First-principles data

When Y4AlSe2 (space group Cmcm) is calculated with r2SCAN+rVV10, the ε″ (interband, 0.5 eV) is 46, the ε″ (interband, 0.75 eV) is 32, the ε″ (interband, 1 eV) is 17, the ε″ (interband, 1.25 eV) is 16, the ε″ (interband, 1.5 eV) is 14 and the ε″ (interband, 2 eV) is 13.

We ran DFT-r2SCAN on Pd12Ga3Sb (space group P4/mmm) and found that its 4d-projected electron count per Pd site in the occupied bands is 9.3, its palladium 4d band centre (filled states only, Fermi level at zero) is -2.73 eV, its 4s-projected electron count per Ga site in the occupied bands is 1.2, its gallium 4s band centre (filled states only, Fermi level at zero) is -6.37 eV, its 4p-projected electron count per Ga site in the occupied bands is 1.9 and its gallium 4p band centre (filled states only, Fermi level at zero) is -3.80 eV.

When CuMgPtZn (space group I-4m2) is calculated with DFT-r2SCAN, the second-order elastic constant C11 is 159 GPa, the second-order elastic constant C12 is 106 GPa, the second-order elastic constant C13 is 125 GPa, the second-order elastic constant C33 is 160 GPa, the second-order elastic constant C44 is 76.8 GPa and the second-order elastic constant C66 is 59.5 GPa.

We ran r2SCAN+rVV10 on AgBaCl5Cs2 (space group Cmc2_1) and found that its electron effective mass along a is 0.37 mₑ, its effective mass of electrons along the crystallographic c axis is 0.54 mₑ and its electron m* (∥ b) is 0.65 mₑ.

When In3Sn4Te8 (space group C2/m) is calculated with r2SCAN+rVV10, the Bader volume averaged over In sites is 22.4 Å3, the Bader volume averaged over Sn sites is 24.3 Å3 and the Bader volume averaged over Te sites is 38.0 Å3.

When GaMn2Ni9 (space group P4/mmm) is calculated with DFT-r2SCAN, the second-order elastic constant C11 is 266 GPa, the second-order elastic constant C12 is 151 GPa, the second-order elastic constant C13 is 158 GPa, the second-order elastic constant C33 is 261 GPa, the second-order elastic constant C44 is 139 GPa and the second-order elastic constant C66 is 138 GPa.

We ran r2SCAN+U on Ba2CuF14Mn2Zn (space group C2/c) and found that its average volume per atom is 13.1 Å^3/atom.

We ran DFT-r2SCAN on Zr3NiRhPdAl3 (space group P-6) and found that its CIELAB lightness is 81, its CIELAB a* is -2, its CIELAB b* (+ yellow, − blue) is 5 and its CIELAB chroma C* is 6.

When Rh3Ga2S2 (space group R-3m) is calculated with DFT-r2SCAN, the formation energy from the elements is -0.53 eV per atom.

When Ca2Gd2MnNiO8 (space group Cm) is calculated with r2SCAN+U, the hole eff. mass (b direction) is 0.51 mₑ, the hole effective mass along the c axis is 0.53 mₑ and the hole effective mass along the a axis is 33 mₑ.

When CaY5In6 (space group Immm) is calculated with DFT-r2SCAN, the second-order elastic constant C11 is 110 GPa, the second-order elastic constant C12 is 52.4 GPa, the second-order elastic constant C13 is 10.8 GPa, the second-order elastic constant C22 is 69.2 GPa, the second-order elastic constant C23 is 52.5 GPa and the second-order elastic constant C33 is 110 GPa.

When Cu3NiO6 (space group Cmmm) is calculated with r2SCAN+U, the CIELAB lightness is 72, the CIELAB a* is 3, the CIELAB b* (+ yellow, − blue) is -2 and the CIELAB chroma C* is 3.

When In3MnO6 (space group R-3) is calculated with r2SCAN+U, the hydrostatic pressure coefficient of the energy gap is -5.1 meV/GPa, the calculated band-gap deformation potential dE_g/d ln V is 0.84 eV, the d ln M/d ln V is 0.20 and the B is 166 GPa.

When AlSc2Zn3 (space group Fmmm) is calculated with DFT-r2SCAN, the Bader volume averaged over Sc sites is 12.1 Å3, the Bader volume averaged over Zn sites is 21.1 Å3 and the Bader volume averaged over Al sites is 17.2 Å3.

When polydymite (Ni3S4) is calculated with DFT-r2SCAN, the μ0M is 0.028 T and the spin polarization of the density of states at the Fermi level is 59 %.

We ran DFT-r2SCAN on CsCl-type IrZr and found that its Bader volume averaged over Zr sites is 12.6 Å3 and its Bader volume averaged over Ir sites is 23.1 Å3.

When CaO8S2Zn (space group C2/m) is calculated with r2SCAN shifted to the HSE06 gap, the refractive index nb at 589 nm is 1.64, the refractive index at 589 nm for light polarized along a is 1.64 and the RI (λ = 589 nm, ⊥ ab plane) is 1.66.

When C9H4ClErN2O8 (space group P-1) is calculated with r2SCAN+rVV10, the 2p-projected electron count per N site in the occupied bands is 3.7, the VBM-referenced center of mass of the occupied N 2p partial DOS is -4.49 eV, the 1s-projected electron count per H site in the occupied bands is 0.6, the VBM-referenced center of mass of the occupied H 1s partial DOS is -6.52 eV, the 3p-projected electron count per Cl site in the occupied bands is 1.4 and the VBM-referenced center of mass of the occupied Cl 3p partial DOS is -9.46 eV.

When BaSrMgAsP (space group Cmc21) is calculated with r2SCAN+rVV10, the second-order elastic constant C11 is 94.4 GPa, the second-order elastic constant C12 is 30.5 GPa, the second-order elastic constant C13 is 26.1 GPa, the second-order elastic constant C22 is 76.9 GPa, the second-order elastic constant C23 is 29.6 GPa and the second-order elastic constant C33 is 58.7 GPa.

When Al4Pd5Zn (space group P4/mmm) is calculated with DFT-r2SCAN, the mean Bader effective charge QB of Pd is -1.56 e, the mean Bader effective charge QB of Zn is 0.43 e and the mean Bader effective charge QB of Al is 1.85 e.

We ran r2SCAN+rVV10 on MgPtTe2 (space group Immm) and found that its Pt-5d N(EF) per eV per Pt atom is 0.068, its Te-5s N(EF) per eV per Te atom is 0.001 and its Te-5p N(EF) per eV per Te atom is 0.12.

When Ag5MnSe5 (space group C2/m) is calculated with DFT-r2SCAN, the mean Bader effective charge QB of Ag is 0.38 e, the mean Bader effective charge QB of Mn is 1.20 e and the mean Bader effective charge QB of Se is -0.62 e.

We ran r2SCAN shifted to the HSE06 gap on Fr3H7Ru (space group Fmm2) and found that its refractive index at 589 nm for light polarized along a is 1.96, its refractive index nb at 589 nm is 1.99 and its refractive index for 589 nm light polarised parallel to the c-axis is 1.95.

We ran DFT-r2SCAN on CsHgPd2F8 (space group P-1) and found that its E_above_hull is 89 meV per atom, its E_coh is 3.09 eV per atom, its crystallographic density Dx is 5.46 g/cm^3 and its ΔHf (incl. SOC) is -1.726 eV per atom.